Computed values

1. V3W (Fm-3m), (110) surface, 10.6 Å film: HISS work function Φ 5.03 eV
2. (110) orthorhombic manganese gallium boride MnGaB surface (No. 65), 5.5 Å film: HSE06 (remark: doubtful: the cells may be in different spin or electronic states, so their differences needn't come from the stated change) work function Φ 4.54 eV
3. (001) cubic cobalt selenide Co5Se8 surface (No. 216), 14.5 Å film: r2SCAN-L work function Φ 5.02 eV
4. ScGeBiTe4, substitutional Sb on the Te site (Sb_Te) (next to 3 Bi) in a sheet, 1 in 16: SCAN+rVV10 (remark: doubtful) work function Φ 6.07 eV
5. Co4ZnGa3 (R-3m), (10-10) surface, 4.6 Å film: HSE06 (remark: doubtful) work function Φ 4.16 eV
6. (110) tetragonal Ba-Ca-Zn compound BaCaZn surface (No. 129), 5.4 Å film: r2SCAN work function Φ 2.56 eV
7. (100) orthorhombic Sc3SeS2 surface (No. 71), 3.7 Å film: r2SCAN work function Φ 3.04 eV
8. (110) tetragonal Ag-Sn compound Ag4Sn surface (No. 87), 13.8 Å film: MS-PBEl work function Φ 3.90 eV
9. Pd3AuSn6 (R-3m), (11-20) surface, 8.8 Å film: rev-vdW-DF2 work function Φ 4.58 eV
10. (110) orthorhombic vanadium tin sulfide VSnS4 surface (No. 74), 7.4 Å film: LDA work function Φ 5.82 eV
11. (110) cubic tungsten oxide WO2 surface (No. 225), 8.6 Å film: HSE06 work function Φ 4.25 eV [experimental value: WO2 (P21/c): work function = 4.95 eV]
12. (001) monoclinic Nb-Rh compound NbRh surface (No. 10), 4.5 Å film: r2SCAN work function Φ 4.51 eV
13. Sr-Ca compound Sr3Ca4, (101) film, about 9 Å thick ({710} on the underlying cubic axes), with Ba for the outermost Ca: rev-vdW-DF2 work function Φ 2.43 eV
14. (110) tetragonal Y-Co-Zn compound Y2CoZn surface (No. 123), 7.2 Å film: PBEsol work function Φ 3.39 eV
15. (100) orthorhombic yttrium manganese silicide YMn4Si2 surface (No. 65), 9.6 Å film: HISS work function Φ 4.02 eV
16. (100) tetragonal Y-Ag-Ga-Al compound YAg2GaAl surface (No. 129), 8.3 Å film: r2SCAN work function Φ 4.12 eV
17. YScIrNi (F-43m), (110) surface, 4.6 Å film: PBEsol work function Φ 3.15 eV
18. (110) tetragonal Ag-Cu-Al compound AgCuAl3 surface (No. 107), 7.9 Å film: HSE06 work function Φ 4.38 eV
19. Ba-Pb compound BaPb3, (0001) film, about 14 Å thick, with Sb for the outermost Pb: HSE06 work function Φ 3.42 eV
20. (100) tetragonal titanium copper hydride Ti2CuH2 surface (No. 139), 4.7 Å film: PBEsol work function Φ 3.72 eV
21. (010) monoclinic Ba-Pt-In compound Ba2Pt2In surface (No. 15), 12.4 Å film: BEEF-vdW work function Φ 2.94 eV
22. (11-20) hexagonal lanthanum gallium aluminum germanide La2GaAl2Ge surface (No. 187), 4.3 Å film: PBEsol work function Φ 3.64 eV
23. Mg2Au3Bi (P4/mmm), (101) surface, 6.3 Å film: r2SCAN+SOC work function Φ 3.74 eV
24. Mg-Ir-Cu compound Mg4IrCu2, (0001) film, about 14 Å thick (on the ordered crystal's own axes), with In for the outermost Mg: PBEsol work function Φ 4.40 eV
25. (11-20) rhombohedral In5N3As2 surface (No. 166), 6.9 Å film: HSE06 (remark: doubtful: this k-mesh is coarse for a metal) work function Φ 4.64 eV
26. (110) tetragonal Mg-Hf-Zr-Pd compound MgHfZrPd surface (No. 99), 13.8 Å film: r2SCAN+SOC work function Φ 3.90 eV
27. (11-20) trigonal zinc indium antimonide Zn2InSb2 surface (No. 164), 8.6 Å film: r2SCAN+SOC work function Φ 4.74 eV
28. (010) monoclinic scandium zirconium cobalt silicide ScZrCoSi2 surface (No. 12), 7.7 Å film: r2SCAN work function Φ 4.19 eV
29. (110) tetragonal Hf-Cu compound Hf3Cu surface (No. 123), 11.0 Å film: r2SCAN+rVV10 work function Φ 4.11 eV
30. (10-10) hexagonal Mg-Ir-Cu-In compound Mg3Ir2CuIn3 surface (No. 189), 19.8 Å film: r2SCAN+D3(BJ)-ATM work function Φ 4.17 eV
31. (10-10) trigonal Nb-W-Mo compound Nb3W2Mo4 surface (No. 164), 3.9 Å film: PBEsol work function Φ 4.19 eV
32. PdCuAsO (P4/nmm), (100) surface, 7.8 Å film: r2SCAN work function Φ 5.13 eV